Computed values

OCHCHCO_ads on rhodium (100) by detailed balance with unit sticking on r2SCAN+rVV10//rev-vdW-DF2 (remark: the same calculation in rev-vdW-DF2 missed its lab check on binding energies) → lg(k_des/s⁻¹) at T = 200 °C -17.6, lg(k_des/s⁻¹) at T = 300 °C -11.2, lg(k_des/s⁻¹) at T = 400 °C -6.7